First-principles data

According to r2SCAN+rVV10, Ta_i in rhombohedral bismuth telluride (remark: the spin is unsure; a lower state may be missing) has an on-site magnetic moment of Ta in the +1 charge state, integrated over the PAW sphere of 0.99 μB.